At the r2SCAN level, Au at the Σ19 (116)[1-10] symmetric tilt grain boundary in bcc Mo (substituted for the most compressed Mo atom, one solute atom per 0.61 nm² of grain boundary) (remark: this method missed its lab check) shows a segregation energy from a substitutional site in bulk Mo (negative if bound) of -1.03 eV.